DFT results

lanthanum bismuth oxide (LaBiO4) (space group C2/c, monoclinic), (001) surface, 8.3 Å film by HSE → ionization energy 6.7 eV
Au1 La2 O1 P2(110) surface (space group C2/m, monoclinic), 4.0 Å film by vdW-DF-C09 → ionization energy 4.1 eV
Y2ScIn3Se6 (space group C2/m), (010) surface, 12.0 Å film by r²SCAN → ionization energy 4.0 eV
lanthanum chromium oxide (La2CrO6) (space group C2/c, monoclinic), (001) surface, 12.0 Å film by HSE → ionization energy 5.9 eV
Ge3 N4, film with its surfaces parallel to the (0001) planes, about 8 Å thick, with P for the outermost N by GGA-PBEsol → ionization energy 5.8 eV
Bi2 Sb1 Sc1 Se6, isolated sheet by GGA-PBEsol (remark: doubtful) → ionization energy 5.7 eV
InGa4As2Sb3 (space group R3m), (11-20) surface, 6.4 Å film by DFT-LDA → ionization energy 4.9 eV
Br2 Cl4 Cs2 Ge1(100) surface (space group I4/mmm, tetragonal), 11.1 Å film by r²SCAN → ionization energy 6.9 eV
S2 Se1 Zn3(110) surface (space group Cmc2_1, orthorhombic), 11.3 Å film by r²SCAN+SOC → ionization energy 6.2 eV
magnesium lanthanum hafnium oxide (MgLa2HfO6), film with its surfaces parallel to the (11-20) planes, about 11 Å thick by HSEsol+SOC → ionization energy 6.8 eV
lithium barium indium chloride (LiBaInCl6) (space group P312, trigonal), (11-20) surface, 6.6 Å film by HSE → ionization energy 8.3 eV
strontium lead selenide (SrPbSe2) (space group P4/mmm, tetragonal), (110) surface, 9.2 Å film by vdW-DF3-opt2 → ionization energy 4.5 eV
B-Ta2O5(001) surface, 10.7 Å film by SG4 → ionization energy 7.7 eV
gallium aluminum sulfide (GaAlS3) (space group Cmc2_1, orthorhombic), isolated sheet, 2 layers by HSEsol → ionization energy 7.3 eV
Al3 As2 Ga1 P2(11-20) surface (space group P3m1, trigonal), 9.8 Å film by r²SCAN → ionization energy 5.7 eV
cesium chloride (CsCl2) (space group C2/m, monoclinic), (010) surface, 11.8 Å film by HSE → ionization energy 6.1 eV